According to r²SCAN, Sc6Pd7Ga16 [#225] has a formation energy of -0.6 eV atom⁻¹. According to r²SCAN+U, Ni8Rh15ZrO32 [P1] has a ρ of 7.00 g/cm³ and a decomposition energy (negative if stable) of 76 meV/atom. At the r²SCAN level, the (110) surface of spinel CdAl2O4 [#227] shows a specific surface energy of 1.6 J/m^2. At the r²SCAN level, Rb3(O2)2F [#71] (remark: the magnetic order is undecided) shows a magnetization M of 0.2 μB per atom. According to r²SCAN, V4GaSnC2 [Pmmn] has a cell volume per atom of 13 A^3/atom. At the r²SCANh level, Ba8Pt8Te8SeO47 [#1] shows a formation energy of -1.5 eV atom⁻¹. At the r²SCAN level, In12(NF6)(PF6)11 [#164] shows a ρ of 3.60 g/cm³, a decomposition energy (negative if stable) of 228 meV/atom and an E_coh of 3.84 eV atom⁻¹. At the HSE06 level, MgZn2S3 [#36] shows a calculated smallest direct gap of 3.89 eV. According to r²SCAN, the (100) surface of Eu2H5 [#141] has a specific surface energy of 0.6 J/m^2. At the HSE06 level, Ca3Ga2N4 [#142] shows a calculated smallest direct gap of 2.79 eV and a calculated fundamental gap including spin–orbit effects of 2.78 eV. According to derived from HSE06, and from the study of doping limits (r²SCAN, against HSE06's band edges), CdZn2O3 [#9] has an energy difference between the n-type and p-type doping limits of 3.50 eV. According to HSE06, Ca4Zr4Ge7O24(CO4) [#1] has a ρ of 4.33 g/cm³ and a decomposition energy (negative if stable) of 55 meV/atom.